Computed values

We ran transition-state theory on rev-vdW-DF2//r²SCAN+rVV10 on tricarbonyl(cycloheptatriene)molybdenum adsorbed on a full inhibitor layer of bis(dimethylamino)dimethylsilane (bound by SiMe2(NMe2)2 + H* → SiC4H12N* + C2H7N; 2.1 per nm²) on amorphous SiO2 surface with an OH density of 4.1 nm⁻² (A = 1.45 nm², P = 10 Pa) (remark: not checked against measurements; one patch of a glass that a learned potential made; the slab has a lower form; with estimated vibrations) and found that its common logarithm of the fraction of sites occupied by the intact molecule at equilibrium at 250 °C, disregarding reactions is -7.4.